Simulation summary

HSE06 on r2SCAN geometries run on underdense amorphous InGaZnO4 of density 5.24 g/cm³, Zn atom (bonded to 4 O; 3.40 Å from the defect) (the lower in coupling of 2 such) at interstitial H (charge -1; as a hydroxyl; nearest metals Zn at 2.4 Å, Zn at 2.4 Å, Ga at 2.7 Å, In at 3.0 Å and Zn at 3.4 Å) (remark: such values missed their lab check; a learned potential made the glass; metals trap two of the electrons, and in HSE06 such forms are almost never as stable as charge +1; includes a lasting rearrangement of the glass) finished: quadrupole coupling C_Q of ⁶⁷Zn = -35.4 MHz
HSE06 on r2SCAN geometries run on amorphous gallium-zinc oxide (1:2 Ga:Zn), Zn atom (bonded to 4 O; 2.51 Å from the defect) at interstitial H (charge +1; as a hydroxyl; nearest metals Ga at 2.4 Å, Zn at 2.5 Å, Zn at 2.6 Å, Ga at 2.8 Å and Zn at 3.1 Å) (remark: such values missed their lab check; a learned potential made the glass) finished: quadrupole coupling C_Q of ⁶⁷Zn = -19.2 MHz
LAK on r2SCAN geometries run on amorphous 2:1:2 indium-gallium-zinc oxide, Zn atom (bonded to 4 O; 3.51 Å from the defect) at an O vacancy (charge 0; the missing O was bonded to 3 In; nearest metals In at 1.8 Å, In at 1.9 Å, In at 2.5 Å, In at 3.2 Å and Zn at 3.5 Å) (remark: such values missed their lab check; a learned potential made the glass) finished: quadrupole coupling C_Q of ⁶⁷Zn = 16.9 MHz
r2SCAN run on amorphous 2:1:1 indium-gallium-zinc oxide, Zn atom (with a share of the trapped electrons; neighbours O at 1.92 and 1.95 Å; nearest metal Ga at 2.45 Å; 1.55 Å from the defect) at an O vacancy (charge 0; the missing O was bonded to 1 In, 1 Ga and 1 Zn; nearest metals Zn at 1.5 Å, Ga at 1.7 Å, In at 2.1 Å, Ga at 2.9 Å and Zn at 3.5 Å) (remark: such values missed their lab check; a learned potential made the glass) finished: quadrupole coupling C_Q of ⁶⁷Zn = 44.8 MHz, field-gradient asymmetry η = 0.45
LAK on r2SCAN geometries run on amorphous 4:1:1 indium-gallium-zinc oxide, Zn atom (bonded to 4 O; 2.80 Å from the defect) at an O vacancy holding one H (charge +1; as H on metal; the missing O was bonded to 3 In and 1 Ga; nearest metals In at 2.2 Å, In at 2.3 Å, Zn at 2.8 Å, In at 2.8 Å and Ga at 3.3 Å) (remark: such values missed their lab check; a learned potential made the glass) finished: quadrupole coupling C_Q of ⁶⁷Zn = 41.4 MHz
LAK on r2SCAN geometries run on amorphous indium-zinc oxide (1:5 In:Zn), Zn atom (bonded to 4 O at 1.94 to 2.03 Å), defect-free, quenched sample 2 (remark: such values missed their lab check; a learned potential made the glass) finished: quadrupole coupling C_Q of ⁶⁷Zn = 20.3 MHz
r2SCAN run on amorphous 1:1:2 indium-gallium-zinc oxide, Zn atom (bonded to 5 O; 3.60 Å from the defect) at an O vacancy (charge 0; the missing O was bonded to 2 In and 2 Zn; nearest metals Zn at 1.7 Å, In at 1.7 Å, In at 2.3 Å, Zn at 3.0 Å and Ga at 3.5 Å) (remark: such values missed their lab check; a learned potential made the glass; the structure isn't a minimum in HSE06) finished: quadrupole coupling C_Q of ⁶⁷Zn = 9.4 MHz, field-gradient asymmetry η = 0.65
LAK on r2SCAN geometries run on amorphous 5:1:6 indium-gallium-zinc oxide, Zn atom (bonded to 4 O at 1.91 to 1.97 Å), defect-free, quenched sample 2 (remark: such values missed their lab check; a learned potential made the glass) finished: quadrupole coupling C_Q of ⁶⁷Zn = -16.8 MHz
r2SCAN run on amorphous indium-zinc oxide (1:3 In:Zn), Zn atom (bonded to 4 O; 1.68 Å from the defect) at an O vacancy (charge +2; the missing O was bonded to 3 In and 1 Zn; nearest metals Zn at 1.7 Å, In at 2.6 Å, In at 2.7 Å, In at 2.8 Å and Zn at 3.2 Å) (remark: such values missed their lab check; a learned potential made the glass; includes a lasting rearrangement of the glass) finished: quadrupole coupling C_Q of ⁶⁷Zn = 25.9 MHz, field-gradient asymmetry η = 0.21
r2SCAN run on amorphous gallium-zinc oxide (1:5 Ga:Zn), Zn atom (with a share of the trapped electrons; neighbours O at 1.96 and 2.07 Å; nearest metal Zn at 2.41 Å; 3.46 Å from the defect) at interstitial H (charge -1; as a hydroxyl; nearest metals Zn at 2.5 Å, Zn at 2.5 Å, Zn at 2.6 Å, Zn at 2.6 Å and Zn at 3.1 Å) (remark: such values missed their lab check; a learned potential made the glass; metals trap two of the electrons, and in HSE06 such forms are almost never as stable as charge +1; includes a lasting rearrangement of the glass) finished: quadrupole coupling C_Q of ⁶⁷Zn = 39.7 MHz, field-gradient asymmetry η = 0.51
r2SCAN run on amorphous 1:1:4 indium-gallium-zinc oxide, Zn atom (bonded to 4 O; 3.97 Å from the defect) at interstitial H (charge +1; as a hydroxyl; nearest metals Zn at 2.5 Å, Zn at 2.5 Å, Zn at 2.6 Å, Zn at 2.7 Å and Ga at 3.2 Å) (remark: such values missed their lab check; a learned potential made the glass) finished: quadrupole coupling C_Q of ⁶⁷Zn = -19.4 MHz, field-gradient asymmetry η = 0.78
LAK on r2SCAN geometries run on amorphous gallium-zinc oxide (1:1 Ga:Zn), Zn atom (bonded to 4 O; 3.27 Å from the defect) at interstitial H (charge -1; as H on metal; nearest metals Zn at 1.6 Å, Ga at 2.6 Å, Zn at 2.6 Å, Zn at 3.0 Å and Ga at 3.1 Å) (remark: such values missed their lab check; a learned potential made the glass; usually not the lowest form at this charge) finished: quadrupole coupling C_Q of ⁶⁷Zn = 21.1 MHz
HSE06 on r2SCAN geometries run on amorphous 4:2:3 indium-gallium-zinc oxide, Zn atom (bonded to 5 O; 3.89 Å from the defect) at an O vacancy holding two H (charge 0; as two H on metals; the missing O was bonded to 3 In; nearest metals In at 2.0 Å, In at 2.2 Å, In at 2.3 Å, Ga at 3.0 Å and Zn at 3.1 Å) (remark: such values missed their lab check; a learned potential made the glass) finished: quadrupole coupling C_Q of ⁶⁷Zn = -14.7 MHz
r2SCAN with semicore states run on amorphous indium-zinc oxide (1:1 In:Zn), Zn atom (bonded to 4 O at 1.92 to 2.12 Å), defect-free, quenched sample 4 (remark: such values missed their lab check; a learned potential made the glass) finished: quadrupole coupling C_Q of ⁶⁷Zn = 23.8 MHz
r2SCAN run on amorphous 1:2:1 indium-gallium-zinc oxide, Zn atom (bonded to 4 O; 3.05 Å from the defect) at an O vacancy holding one H (charge -1; as H on metal; the missing O was bonded to 3 Ga; nearest metals In at 1.6 Å, Zn at 1.7 Å, In at 2.6 Å, Ga at 2.7 Å and Zn at 3.9 Å) (remark: such values missed their lab check; a learned potential made the glass; metals trap two of the electrons, and in HSE06 such forms are almost never as stable as charge +1) finished: quadrupole coupling C_Q of ⁶⁷Zn = 28.3 MHz, field-gradient asymmetry η = 0.34
r2SCAN run on amorphous In-Ga-Zn oxide (In:Ga:Zn = 1:3:6), Zn atom (bonded to 3 O and 1 H; to 4 O without the defect; 1.84 Å from the defect) (the higher in coupling of 2 such) at an O vacancy holding one H (charge +1; as H on metal; the missing O was bonded to 1 Ga and 3 Zn; nearest metals Zn at 1.7 Å, Zn at 1.9 Å, Zn at 2.2 Å, Ga at 2.9 Å and Zn at 2.9 Å) (remark: such values missed their lab check; a learned potential made the glass; the sign means little, as η is near 1) finished: quadrupole coupling C_Q of ⁶⁷Zn = 23.5 MHz, field-gradient asymmetry η = 0.97